Formula & Space group & Case & Method & Remark & Result \\
\hline
WVSe$_4$ & Cmmm & - & revTPSS & doubtful: it includes the strain energy of another functional's geometry & heat of formation -0.30 eV/atom \\
LaCu$_4$Ni & Cmmm & -3% biaxial strain parallel to (001) & PBEsol & - & a-axis lattice constant 4.919 Å; b-axis length 8.549 Å; unit-cell parameter c 4.095 Å; ρ$_{calc}$ 8.714 g/cm3; mean nearest-neighbour distance 2.530 Å; shortest Cu–neighbor distance in the first coordination shell 2.459 Å \\
ordered Mg$_{0.75}$Zn$_{0.25}$O & P4/mmm & - & PBE0 & - & theoretical band gap 5.19 eV \\
ordered Zn$_{0.25}$Cd$_{0.75}$O & P$\bar{4}$3m & -0.5% biaxial strain parallel to (111) & PET-OMat-S (machine-learned potential) & - & mean atomic volume 15.7 A^3/atom \\
InCu$_7$O$_4$ & C2/m & - & PBEsol & - & bulk elastic modulus 90 GPa \\
Ti$_2$Pt$_3$Se$_{10}$ & P$\bar{3}$m1 & -2.4% biaxial strain parallel to (0001) & GFN1-xTB (tight binding) & - & mean atomic volume 18.3 A^3/atom \\
Ba$_2$SrTi$_3$O$_9$ & P3m1 & - & MACE-MPA-0 (machine-learned potential) & - & mean atomic volume 13.1 A^3/atom \\
tetragonal SrHfO$_3$ & - & +4.5% biaxial strain parallel to (001) & PBE & - & mean atomic volume 14.9 A^3/atom \\